DFT results

In4Al2As3Sb3 in Cm / PET-OMat-S (machine-learned potential) / ΔE_f: -0.17 eV/atom
ZrSiC2 in No. 160, (0001) biaxial strain, ε_∥ = +3.6%, ε_⊥ = 0 / DFT-PBEsol / lowest zone-centre optic mode frequency (negative when imaginary): 145.3 cm^-1
zirconium molybdenum phosphide (ZrMoP) in No. 189, biaxial ε_∥ = +0.8%, (0001) plane / DFT-PBEsol / unit-cell parameter a: 6.936 Å / unit-cell parameter c: 3.396 Å / volumetric mass density: 7.681 g/cm3 / mean nearest-neighbour (NN) spacing: 2.572 Å / shortest Zr nearest-neighbour distance: 2.709 Å / maximum distance from Zr to its first-shell neighbors: 2.980 Å
yttrium gallium aluminum nitride (YGaAl2N4) in No. 25 / PET-MAD-S 1.6+D3(BJ) (machine-learned potential) / lowest zone-centre optic mode frequency (negative when imaginary): -92.45 cm^-1
Al5As4Sb in No. 119, biaxial ε_∥ = -0.5%, (001) plane / PET-MAD-S 1.6 (machine-learned potential) / atomic volume: 24.0 A^3/atom
CoPtAl2 intermetallic in No. 123, (001) biaxial strain, ε_∥ = +2%, ε_⊥ = 0 / DFT-r2SCAN / magnetic moment per atom: 0.22 μ_B/atom
magnesium zirconium tin oxide (Mg2ZrSnO6) in No. 87 / MACE-MPA-0+D3(BJ) (machine-learned potential) / lowest zone-centre optic mode frequency (negative when imaginary): -283.6 cm^-1
thortveitite-type Y2Si2O7 / DFT-PBEsol / theoretical band gap: 4.75 eV